First-principles data

DFT (PBEsol) predicts that Rb3TaSe4 (I-43m) (remark: doubtful: the cell is unstable against strain in DFT) has a stiffness matrix element C11 of 36.31 GPa, a stiffness matrix element C12 of 3.90 GPa and a stiffness matrix element C44 of -5.33 GPa.